1. CaY₆Au (No. 187): PET-OMAD-S (machine-learned potential) (remark: without LO-TO splitting) highest Γ-point phonon frequency 205 cm-1
2. Zn₅MnSe₂Te₄ (No. 8): GGA-PBE CBM effective mass 0.08 m₀